DFT results

crystal, space group, functional, atomic volume [A^3/atom]
Al₇Pt₄Ni₅, "P4̄3m, cubic", DFT-PBE, 13.3
CrCoP, Pnma, DFT (r2SCAN), 11.5
Tl₃LiCl₄, "I4̄3m, cubic", r2SCAN+rVV10, 26.6
Ga₄Pt₂Ir₂Y₃, "Immm, orthorhombic", DFT-PBE, 19.1